First-principles data

a vacuum-separated HfO₂ (112) slab containing 8 cation planes and constructed from the tetragonal structure (space group P42/nmc) (reference cell for hkl: 3.6 × 3.6 × 5.2 Å, O → NH substitutions per face: 1 per 36 Å²) was studied in one-shot HSE06 on r²SCAN+rVV10 orbitals and geometries (remark: not checked against measurements; it may have no barrier to the lower form; sensitive to the arrangement of H; only metastable; the k-mesh can miss a band edge), where its ionisation energy I (mean of top and bottom faces) equals 6.29 eV, its χ (mean of both faces) equals 1.65 eV and its theoretical electronic band gap (counting any surface states) equals 4.64 eV.
a vacuum-separated Hf₀.₅Zr₀.₅O₂ (101) slab containing 5 cation planes and constructed from the tetragonal structure (space group P42/nmc) (indices defined for lattice constants 3.6, 3.6, 5.2 Å, hafnium and zirconium occupying alternate planes, double-sided adsorption with 3 H₂O per side in a 45 Å² cell) was studied in r²SCAN+rVV10 (remark: not checked against measurements; it may have no barrier to the lower form; sensitive to the arrangement of H; only metastable; the k-mesh can miss a band edge), where its IP (surface with the higher vacuum level) equals 6.52 eV, its IP (surface with the lower vacuum level) equals 6.23 eV, its E_vac − E_CBM at the surface with the higher vacuum level equals 1.55 eV, its EA (lower-vacuum-level face) equals 1.26 eV and its theoretical electronic band gap (counting any surface states) equals 4.97 eV.
Within r²SCAN+rVV10, a vacuum-separated ZrO₂ (001) slab containing 8 cation planes and constructed from the tetragonal structure (space group P42/nmc) (indexed with a = 3.6 Å, b = 3.6 Å, c = 5.2 Å, coverage of 2 H₂O per 26 Å² on each surface) (remark: the same calculation in HSE06 missed its lab check; it may have no barrier to the lower form; sensitive to the arrangement of H; only metastable; the k-mesh can miss a band edge) is found to have an average bulk-referenced IP of the two surfaces of 6.86 eV.